Computed values

- Rh₄Si₃P in Pm: r²SCAN formation energy -0.84 eV/atom
- (H₃O)UO₂(HSeO₃)(SeO₄) in P2₁/c: r²SCAN+rVV10 formation energy -1.44 eV/atom
- Li₃Nd₂HoS₆ in C2/m: r²SCAN formation energy -2.07 eV/atom
- UO₃ in I4₁/amd: r²SCAN formation energy -3.21 eV/atom; vs experiment: UO3 (γ): formation enthalpy -292.4 kcal/mol, or -3.17 eV/atom (298 K, solution calorimetry)
- Cr₂S₂BrCl in Pmm2: r²SCAN+rVV10 formation energy -1.18 eV/atom
- ordered HfSe₁.₅S₀.₅ in Pmn2₁: r²SCAN+rVV10 formation energy -1.60 eV/atom
- TlRhF4 in C2/c: r²SCAN formation energy -1.90 eV/atom
- Mg2In in Pmmn: r²SCAN formation energy -0.12 eV/atom
- Rb₃Sm₂TbTe₆ in C2/m: r²SCAN+rVV10 formation energy -1.67 eV/atom
- La₅Si₂ in C2/c: r²SCAN formation energy -0.50 eV/atom
- FeB₂ in P6₃/mmc: r²SCAN formation energy -0.11 eV/atom
- Fr2CaBr2Cl2 in I4/mmm: r²SCAN+rVV10 formation energy -2.38 eV/atom
- MgHfO₃ in Cmcm: r²SCAN formation energy -3.27 eV/atom
- CaGa₂Ge in Pnma: r²SCAN formation energy -0.39 eV/atom
- Rb₂LiPbF₆ in R3̄m: r²SCAN formation energy -2.75 eV/atom
- MgNi₆Ga₆ in Immm: r²SCAN formation energy -0.36 eV/atom